First-principles data

compound; space group; system; theory; density of states within about 0.2 eV of the Fermi level [states/eV per atom]
(110)-oriented ScPt2In surface; Fm-3m, cubic; d_slab = 9.2 Å; DFT-HSE06; 0.288